First-principles data

Q: What does PET-MAD-S 1.6 (machine-learned potential) give for tetragonal ScIrPtSn intermetallic in I-4m2?
A: The volume is 17 A^3/atom.

Task: estimate the DFT (PBEsol) result for trigonal MgBe7S5Se3 in P3m1.
Answer: softest optical mode frequency at q = 0 (negative if unstable) 40.35 cm^-1, ⟨ε∞⟩ 5.538, orientationally averaged refractive index in the long-wavelength limit 2.353 and optical birefringence (extraordinary minus ordinary) 0.008